Calculated properties

- Rb2CdICl3 in Immm: PET-MAD-S 1.6 (machine-learned potential) highest zone-centre vibration of the computed cell 213.4 cm⁻¹